DFT results

Calculations on the (100) surface of Ga2AlAs3 (#44) (4.0 Å thick film) with r2SCAN+D3(BJ)-ATM yield a surface energy per unit area of 0.72 J/m².
Calculations on the (110) surface of LaBi2 (Cmce) (6.9 Å film) with PBEsol yield a surface energy per unit area of 0.69 J/m².
With PET-OMat-S (machine-learned potential), we obtain for the (11-20) surface of CoCuSi4 (#166) (3.8 Å thick film) a surface energy per unit area of 1.18 J/m².
Calculations on the (110) surface of half-Heusler NbRuSb (4.4 Å thick film) with PBE yield a surface energy per unit area of 1.68 J/m².
With PET-OMAD-S (machine-learned potential), we obtain for the (010) surface of ordered Mg0.25Zn0.75O (#38) (7.8 Å thick film) a surface energy per unit area of 2.81 J/m².
With r2SCAN, we obtain for the (110) surface of calcium bromide chloride (#10) (3.5 Å thick film) a surface energy per unit area of 0.34 J/m².
As measured, Si3N4 (phase not stated) has a mean surface energy of 1.8 J/m² (powder, clean, not oxidised). With CHGNet 0.3.0 (machine-learned potential), we obtain for the (0001) surface of β-trisilicon tetranitride (5.8 Å thick film) a surface energy per unit area of 2.21 J/m².
Calculations on the (100) surface of YAl3N4 (#12) (19.8 Å thick film) with SCAN (remark: doubtful: it includes the strain energy of another functional's geometry) yield a surface energy per unit area of 2.11 J/m².
Calculations on the (11-20) surface of Ga2SbBi (#160) (4.5 Å thick film) with r2SCAN yield a surface energy per unit area of 0.38 J/m².
Calculations on the (0001) surface of C40 niobium disilicide (4.4 Å thick film) with PBEsol yield a surface energy per unit area of 2.37 J/m².
With PBE, we obtain for the (100) surface of matlockite (PbFCl) (#129) (8.1 Å thick film) a surface energy per unit area of 0.24 J/m².
Calculations on the (010) surface of ordered Hf0.5Ti0.5Ge (#38) (3.8 Å thick film) with AM05 (remark: doubtful: it includes the strain energy of another functional's geometry) yield a surface energy per unit area of 1.92 J/m².
Calculations on the (11-20) surface of ordered Mg0.5Zn0.5O (#166) (6.1 Å thick film) with PET-OMat-S (machine-learned potential) yield a surface energy per unit area of 1.63 J/m².
Calculations on the (11-20) surface of CSi3 (#160) (6.7 Å thick film) with Tersoff (force field) yield a surface energy per unit area of 1.41 J/m².
When Mo (Im-3m) is measured, the mean surface energy is 1.96 J/m² (solid at melting point). Calculations on the (110) surface of body-centered cubic molybdenum (15.6 Å thick film) with MACE-MPA-0 (machine-learned potential) yield a surface energy per unit area of 2.76 J/m².
Experiment gives TiO2 (anatase, I41/amd) a mean surface energy of 0.74 J/m² (anhydrous surface). Calculations on the (110) surface of anatase (titania) (4.0 Å thick film) with PET-MAD-S 1.6 (machine-learned potential) yield a surface energy per unit area of 1.76 J/m².
With PBEsol, we obtain for the (100) surface of Ga3PAs2 (#44) (7.9 Å thick film) a surface energy per unit area of 0.73 J/m².
In the lab, SiO2 (amorphous) shows a mean surface energy of 0.259 J/m² (296 K, heat of solution). Calculations on the (110) surface of rutile-type silicon dioxide (14.8 Å thick film) with PET-MAD-S 1.6 (machine-learned potential) yield a surface energy per unit area of 1.38 J/m².
Calculations on the (100) surface of ordered CdSe0.5Te0.5 (#31) (8.9 Å thick film) with PET-OMat-S (machine-learned potential) yield a surface energy per unit area of 0.17 J/m².
With PBE, we obtain for the (111) surface of L12-ordered Fe3Pt (8.6 Å thick film) a surface energy per unit area of 1.91 J/m².
Calculations on the (010) surface of alpha-lead difluoride (#62) (3.9 Å thick film) with PBEsol yield a surface energy per unit area of 0.20 J/m².
Calculations on the (110) surface of B2 AlRu (4.2 Å thick film) with PET-OMat-S (machine-learned potential) yield a surface energy per unit area of 2.23 J/m².
Calculations on the (110) surface of CoNi2Cu (#99) (5.3 Å thick film) with PET-OMat-S (machine-learned potential) yield a surface energy per unit area of 2.27 J/m².
Calculations on the (11-20) surface of Zn5S3Se2 (R3m) (5.8 Å film) with SevenNet-0 (machine-learned potential) yield a surface energy per unit area of 0.39 J/m².
With PBEsol, we obtain for the (001) surface of W2MoSi6 (#21) (13.2 Å thick film) a surface energy per unit area of 2.26 J/m².
Calculations on the (010) surface of NaLiAl2O4 (C2/m) (7.1 Å film) with PBEsol yield a surface energy per unit area of 1.81 J/m².
Calculations on the (11-20) surface of CuAlNCl (#156) (6.5 Å thick film) with PBE+D3 (remark: doubtful: it includes the strain energy of another functional's geometry) yield a surface energy per unit area of 1.23 J/m².
Calculations on the (11-20) surface of CdSnTe3 (#160) (6.6 Å thick film) with MACE-MPA-0 (machine-learned potential) yield a surface energy per unit area of 0.19 J/m².
Calculations on the (001) surface of Mg2LaNi (Cmcm) (4.1 Å film) with PBEsol yield a surface energy per unit area of 1.05 J/m².
Calculations on the (001) surface of RuCu2 (I4/mmm) (17.5 Å film) with PET-MAD-S 1.6 (machine-learned potential) yield a surface energy per unit area of 1.86 J/m².
With PET-OMat-S (machine-learned potential), we obtain for the (110) surface of ordered W0.5Mo0.5 (#67) (9.0 Å thick film) a surface energy per unit area of 3.16 J/m².
Calculations on the (11-20) surface of PtNiAl3 (#156) (6.2 Å thick film) with r2SCAN+rVV10 yield a surface energy per unit area of 1.88 J/m².